DFT results

- alpha-cristobalite SiO₂ (101) surface carrying 4.9 × 10¹⁴ single silanols/cm², band of the Si-O stretch of OH bonded to Si (mixed with the bend of OH bonded to Si; motion of the slab's own bonds; 3 modes per cell) at the reacting site before the step Hf-O-H* + ZrCl4 → Hf-O-ZrCl3* + HCl (earlier: HfCl4 binds at O-H and loses Cl as HCl, then H2O replaces the grafted group's Cl with OH, releasing HCl (three times)), in-plane cell area of 1.6 nm²: r2SCAN+rVV10 (remark: such values missed their lab check in r2SCAN+rVV10) harmonic vibrational frequency (intensity-weighted average) 936 cm-1, harmonic wavenumber ν̃ of the deuterated analogue (D instead of H) 945 cm-1
- Si, C–H defect pair (Cᵢ–Hᵢ), charge +1, Cs symmetry, local vibrational mode: the highest of 7, mainly a stretch of C-H: PBEsol at r2SCAN's lattice harmonic mode frequency ω (64-site supercell, Brillouin zone sampled at one point) 2837 cm-1
- monoclinic HfO₂, C–Sc defect pair (CO–ScHf), charge +3, at a 3-fold site of O, C1 symmetry, local vibrational mode: the 3rd highest of 3: r²SCAN (remark: its lab check passed, but had no case like this; may lie within the host's longitudinal optical band) harmonic vibrational wavenumber 832 cm-1
- alpha-Al₂O₃, C–H defect pair (C(Al)–Hᵢ), charge 0, C3 symmetry, local vibrational mode: the highest of 4, mainly a stretch of C-H: HSE06 at r2SCAN's lattice harmonic vibrational wavenumber 3662 cm-1
- β-Si₃N₄(0001) with 6.0 NH₂/nm² and 6.0 NH/nm², band of the bend of NH bonded to two Si (2 modes per cell) at the reacting site before the step Mo(CO)6 → Mo(CO)5* + CO, in-plane cell area of 1.5 nm²: r2SCAN+rVV10 (remark: such values missed their lab check in r2SCAN+rVV10) harmonic vibrational frequency (intensity-weighted average) 1211 cm-1, harmonic wavenumber ν̃ of the deuterated analogue (D instead of H) 1017 cm-1